| Crystal | Symmetry | System | Method | Remark | Result |
|---|---|---|---|---|---|
| FeCu3 | P4/mmm | - | EAM (force field) | - | second-order elastic constant C44 69.86 GPa; Poisson's ratio ν_H in the Hill approximation 0.360; isotropic aggregate V_P 4.662 km s⁻¹; S-wave velocity of the polycrystalline material 2.179 km s⁻¹; Debye temperature derived from elastic moduli 320.0 K |
| Ge2ScGaTe5 | P3m1 | - | SevenNet-l3i5 (machine-learned potential) | doubtful: it includes the strain energy of another functional's geometry | alloy formation enthalpy from the P-3m1 parent compounds Ge2Ga2Te5 and Ge2Sc2Te5 -12.02 meV/atom |
| HfZrO4 | Cmmm | (010) surface, film thickness 13.8 Å | HSE06@PBE | - | VBM depth below vacuum 8.60 eV |
| Sc3BTl | Pm-3m | - | GGA-PBEsol | doubtful | density of states N(E) averaged over approximately E_F ± 0.4 eV 0.791 states/eV per atom |